Computed values

Within LAK on r2SCAN geometries, an O atom (bonded to 1 In, 2 Ga and 1 Zn; 3.15 Å from the defect) at an O vacancy holding one H (charge +1; as H on metal; the missing O was bonded to 2 In and 2 Ga; nearest metals Ga at 1.9 Å, In at 2.2 Å, Ga at 2.6 Å, In at 2.8 Å and In at 3.5 Å) in a-InGaZnO4 (cooling rate 270 K/ps) (remark: such values missed their lab check; a learned potential made the glass) is found to have a C_Q(¹⁷O) of -2.42 MHz.